interstitial O in a stack of monoclinic HfO2(001) sandwiched between TiN(111) electrodes, 3.5 Å deep in the electrode from interface 1, areal density 6.3×10¹³ cm⁻² | HSE06 (remark: one site in one model; the defect moves or rebonds away from this site; only metastable here; far spins add noise; not checked against measurements) | formation energy at the electrode's Fermi level (against O2 molecules) 0.18 eV